Calculated properties

* Q³ α-cristobalite SiO$_{2}$(101) surface (4.9 SiOH nm⁻²), band of the rock of CH3 bonded to Si (the 3rd highest in wavenumber of 3 such; one mode per cell) at the reacting site before the step O-SiMe3* + ZnEt2 → O-ZnEt* + SiMe3Et (earlier: SiMe3(NMe2) binds at O-H and loses NMe2 as HNMe2), 1.6 nm² surface cell: r2SCAN+rVV10 (remark: not checked against measurements; less sure, as it couples to atoms that were held) out-of-plane IR intensity per cell 0.1 km/mol
* dimerized Si(100) slab (2×1 reconstruction, one terminal H per dimer atom), band of the umbrella of CH3 bonded to C (one mode per cell) at the reacting site after the step Si-H* + Si(nPr)Cl3 → Si-Si(nPr)Cl2* + HCl, 1.2 nm² surface cell: r2SCAN+rVV10 (remark: not checked against measurements; the product may have lower forms) out-of-plane IR intensity per cell 2.4 km/mol